1. threefold-coordinated Ga atom with one dangling bond and three As neighbours, near the interface between Al2O3 and In0.5Ga0.5As(110), 1.1 Å into the In0.5Ga0.5As from interface 1, the upper (110) face of In0.5Ga0.5As against Al2O3: r2SCAN (remark: one site in one model; one charge is only metastable; the same calculation in HSE06 failed its lab check on Si and SiC) thermodynamic charge transition level ε(+1/0) referenced to the In0.5Ga0.5As valence band maximum 0.73 eV